First-principles data

Task: estimate the LAK on r2SCAN geometries result for an O atom (bonded to 1 In and 2 Ga; to 2 In and 2 Ga without the defect; 3.94 Å from the defect) at an O vacancy holding one H (charge -1; as H on metal; the missing O was bonded to 2 In, 1 Ga and 1 Zn; nearest metals Zn at 1.9 Å, Ga at 2.0 Å, In at 2.6 Å, In at 2.8 Å and Ga at 3.2 Å) in amorphous InGaZnO4 of low density (5.53 g/cm³) (remark: such values missed their lab check; a learned potential made the glass; metals trap two of the electrons, and in HSE06 such forms are almost never as stable as charge +1).
Answer: ¹⁷O NMR quadrupolar coupling parameter C_Q -2.76 MHz